Calculated properties

Compound & Space group & Method & Calculated E_gap [eV] \\
\hline
Ba2Ge & #62 & HSE06 & 0.32 \\
Na2CuP & Cmcm & r2SCAN & 0.82 \\